Computed values

hexagonal calcium yttrium sulfide (CaYS2) in P63/mmc, (11-20) face, 3.9 Å thick layer | DFT (LDA) (remark: doubtful: it includes the strain energy of another functional's geometry) | γ_surf 1.05 J m⁻²
hexagonal tantalum zinc gallium carbide (Ta4ZnGaC2) in P-6m2, (11-20) face, 4.6 Å thick layer | r²SCAN+SOC (remark: doubtful: it includes the strain energy of another functional's geometry) | γ_surf 2.68 J m⁻²
tetragonal La-Sc-Al compound LaSc2Al3(110) in P4/mmm, 7.3 Å thick layer | DFT (r2SCAN) | γ_surf 1.21 J m⁻²
CaPdPtGe2 in I-4m2, (100) surface, 8.6 Å film | HSE12s+SOC (remark: doubtful: it includes the strain energy of another functional's geometry) | γ_surf 0.95 J m⁻²
rhombohedral Cd4SnS3Te2(11-20) in R3m, 8.3 Å thick layer | PET-OMat-S (machine-learned potential) (remark: doubtful: the cells may differ in a second way, such as a distortion that only some of them made, so their differences needn't come from the stated change) | γ_surf -0.01 J m⁻²
tetragonal calcium zirconium phosphide (CaZrP) in P4/nmm, (100) face, 6.2 Å thick layer | hybrid DFT (HSE06) (remark: doubtful: it includes the strain energy of another functional's geometry) | γ_surf 1.26 J m⁻²
MgLaRhGe2 in I-4m2, (100) surface, 10.4 Å film | DFT (PBEsol) | γ_surf 1.42 J m⁻²
tetragonal MgCu2SiS4(100) in I-42m, 10.8 Å thick layer | PET-OMAD-S (machine-learned potential) | γ_surf 1.00 J m⁻²
tetragonal Fe-Co-Pd-Ni compound FeCoPdNi(110) in P4mm, 5.4 Å thick layer | EAM (force field) | γ_surf 1.77 J m⁻²
tetragonal Co-Pt-Ni-Al compound Co2Pt2NiAl(110) in P4mm, 3.8 Å thick layer | PET-OMat-S (machine-learned potential) | γ_surf 1.91 J m⁻²
monoclinic Ta4CN(010) in C2/m, 4.6 Å thick layer | DFT (r2SCAN) | γ_surf 3.27 J m⁻²
tetragonal strontium iron cobalt silicide (SrFeCoSi2) in I-4m2, (100) face, 5.9 Å thick layer | DFT (PBEsol) | γ_surf 1.79 J m⁻²
cubic lanthanum iridium germanide (LaIrGe) in P213, (001) face, 6.5 Å thick layer | MS-PBEl (remark: doubtful: it includes the strain energy of another functional's geometry) | γ_surf 1.25 J m⁻²
hexagonal Hf-Cu compound HfCu2(10-11) in P6/mmm, 15.6 Å thick layer | hybrid DFT (HSE06) (remark: doubtful: it includes the strain energy of another functional's geometry) | γ_surf 1.68 J m⁻²
L10 AuCu(101), 6.6 Å thick layer | DFT (PBEsol) | γ_surf 1.25 J m⁻²
MgTaRh2 in P4/mmm, (110) surface, 4.3 Å film | MACE-MPA-0 (machine-learned potential) | γ_surf 1.65 J m⁻²
monoclinic Au-Sn compound AuSn2(001) in C2/c, 10.7 Å thick layer | PET-OMAD-S (machine-learned potential) | γ_surf 0.64 J m⁻²
trigonal titanium indium oxide (Ti6In2O) in P-3m1, (10-10) face, 10.2 Å thick layer | DFT (PBEsol) | γ_surf 1.79 J m⁻²
Mg4Bi2N in I4/mmm, (100) surface, 10.9 Å film | DFT (LDA) (remark: doubtful: it includes the strain energy of another functional's geometry) | γ_surf 0.84 J m⁻²
hexagonal Pd-Au-Cu-In compound PdAu3Cu2In3(10-10) in P-62m, 6.6 Å thick layer | r²SCAN+SOC (remark: doubtful: it includes the strain energy of another functional's geometry) | γ_surf 1.05 J m⁻²
tetragonal Ti-Ta-Ru compound Ti3TaRu4(110) in P4/mmm, 6.5 Å thick layer | PET-MAD-S 1.6 (machine-learned potential) | γ_surf 2.72 J m⁻²
rhombohedral palladium gold bismuth antimonide (Pd3AuBi2Sb6) in R-3, (0001) face, 7.4 Å thick layer | hybrid DFT (HSE06) (remark: doubtful: it includes the strain energy of another functional's geometry) | γ_surf 0.71 J m⁻²
orthorhombic Mg2SiO4 (dimagnesium silicate) in Fddd, (010) face, 7.0 Å thick layer | r²SCAN+D3(BJ) | γ_surf 1.29 J m⁻²
monoclinic palladium aluminum antimonide (Pd8Al2Sb) in C2/m, (110) face, 11.6 Å thick layer | r²SCAN+SOC (remark: doubtful: it includes the strain energy of another functional's geometry) | γ_surf 1.53 J m⁻²